crystal, symmetry, case, functional, remark, result
TiMoS2Se2, P3m1, "Cl substituting for S (next to 3 Ti), 1 in 8", GFN1-xTB (tight binding), doubtful: it relaxed to a cell whose proportions differ from the given one's by over 8%, DOS near E_F (about ±0.4 eV) 0.602 states/eV per atom
Si4C, R-3m, "(11-20) surface, 3.5 Å film", vdW-DF3-opt2, doubtful, DOS near E_F (about ±0.2 eV) 0.251 states/eV per atom
Ba2Mg6Sn3, P31m, "Ca substitutional on Mg (Ca_Mg) (7-fold site), 1 in 18", AM05, -, DOS near E_F (about ±0.4 eV) 0.397 states/eV per atom
SrPb2F6, Immm, "(001) surface, 18.6 Å film", DFT (LDA), doubtful: it includes the strain energy of another functional's geometry, surface energy σ 0.40 J/m²